Calculated properties

| compound | system | method | remark | lower limit of log10 of the uptake rate on H-covered Ru over that on SiO2 (250 °C) | upper limit of log10 of the uptake rate on H-covered Ru over that on SiO2 (250 °C) |
|---|---|---|---|---|---|
| Ru(0001), with a full layer of H in fcc hollows versus amorphous SiO2 with 4.1 OH per nm² | initial uptake of MoCl5 after the inhibitor (dimethylamino)trimethylsilane (100 Pa; a layer with a one-molecule gap in each cell wherever it stays), precursor partial pressure 10 Pa | transition-state theory on r2SCAN+rVV10 (no better than guessing on published processes) | this method missed its lab check on sticking probabilities; first steps on ideal surfaces, not a film's selectivity; one patch of a glass that a learned potential made; the limits are for a further step that takes 1 s or no time; the slab has a lower form; this approach missed its lab check on selectivity | -0.6 | 4.1 |